Calculated properties

[PET-MAD-S 1.6 (machine-learned potential)] Fr2AgAuS2 (francium silver gold sulfide) [C2/m]: energy of mixing from FrAgS and FrAuS in the Cmcm structure = -0.793 meV/atom
[SevenNet-0 (machine-learned potential)] GeLi2SSe3Sn [Cm], (100) biaxial strain, ε = -0.8%: energy relative to the unstrained cell = 0.473 meV/atom, mean in-plane stress, positive in tension = -0.399 GPa
[LDA] Br2ClILi4 [I-4]: volume = 23.9 Å³ per atom
[r2SCAN] Ge3N8SiSn2 [R3m], +1.5% strain applied along the [0001] axis (remark: doubtful: two programs disagree under PBEsol): lattice thermal conductivity along the c axis at 300 K = 8.864 W/(m K)
[HSE06] Nb-Ir-Al compound Nb2IrAl3 [P6_3/mmc]: formation energy = -0.74 eV per atom
[PBEsol] LiAgSO4 [I-4] (remark: without LO-TO splitting): highest zone-center phonon = 1063 cm⁻¹
[PBEsol] Be4CdTe5 (beryllium cadmium telluride) [I-4m2], +0.8% strain applied along the [001] axis (remark: without LO-TO splitting): highest zone-center phonon = 516 cm⁻¹
[r2SCAN] InSb (indium antimonide) [Cmcm], (010) biaxial strain, ε = +2.4%: lattice constant a = 6.221 Å, lattice constant b = 6.075 Å, lattice constant c = 18.86 Å, density = 6.614 g/cm³, mean distance to the nearest neighbour = 2.967 Å, shortest distance from Sb to its first shell of neighbours = 2.864 Å; vs expt.: unstrained InSb (F-43m): density = 5.8 g/cm³
[HSE06] HfZrAg10 [I4/mmm]: volume = 18.5 Å³ per atom
[HSE12s] Ba-Cd-Bi compound Ba2CdBi2 [Cmc2_1]: calculated band gap = 0.46 eV
[SevenNet-l3i5 (machine-learned potential)] Ag2In2S3Se [C2] (remark: without LO-TO splitting): highest zone-center phonon = 289 cm⁻¹
[EV93] CdS (cadmium sulfide) [P6_3mc]: calculated band gap = 1.90 eV; vs expt.: CdS (phase not stated): band gap = 2.4 eV (direct, bulk)
[rev-vdW-DF2] BaZn2BiP (barium zinc bismuth phosphide) [F222] (remark: doubtful: it includes the strain energy of another functional's geometry): energy of mixing from BaZn2Bi2 and BaZn2P2 in the I4/mmm structure = 89.58 meV/atom
[HSE06] ordered ScP0.25Sb0.75 [Cmmm]: density of states within about 0.2 eV of the Fermi level = 0.102 states/eV per atom, shear modulus (Hill average) = 44.85 GPa, Young's modulus (Hill average) = 112.9 GPa, Poisson's ratio (Hill average) = 0.258, longitudinal speed of sound in a polycrystal = 5.203 km/s, transverse speed of sound in a polycrystal = 2.970 km/s
[HSE06+D3(BJ)] ZrHf2Se4Te2 [P3m1], on the lattice of ZrPt2Se4Te2: density of states within about 0.2 eV of the Fermi level = 0.134 states/eV per atom
[r2SCAN] CsPbIrH6 (cesium lead iridium hydride) [P3m1]: hole mass (harmonic mean over directions) = 2.607 m_e